Simulation summary

VFeSb (space group P63/mmc), +3% uniaxial strain along [1-100], other dimensions held by hybrid DFT (HSE06) => N(E) within ~0.2 eV of E<sub>F</sub> 0.411 states/eV per atom
Br1 I1 Nb1 O1 (space group P1) by r²SCAN+D3(BJ)-ATM => E<sub>f</sub> -1.77 eV atom⁻¹
Ba2TlO3Br (space group P4/nmm) by DFT (r2SCAN) => E<sub>f</sub> -2.15 eV atom⁻¹
Ga1 Mn1 O3 (space group P6<sub>3</sub>/mmc) by DFT (LDA) => magnetic moment per atom 0.80 Bohr magnetons per atom
Pb5SnSe3Te3 (space group P3m1) by TASK (remark: doubtful) => harmonic average of the effective mass of holes over crystal directions 0.143 m0
Sr4Pd4SbAs3 (space group Imm2) by hybrid DFT (HSE06) (remark: doubtful) => N(E) within ~0.4 eV of E<sub>F</sub> 0.390 states/eV per atom
ordered Pt<sub>2</sub>Ge<sub>0.5</sub>Si<sub>0.5</sub> (space group P4/mmm) by DFT (PBEsol) (remark: without LO-TO splitting) => maximum zone-center phonon frequency (no LO-TO splitting) 392 cm-1
K2MgCdBi2 (space group P-4m2) by rMGGAC => electron band mass 0.12 m0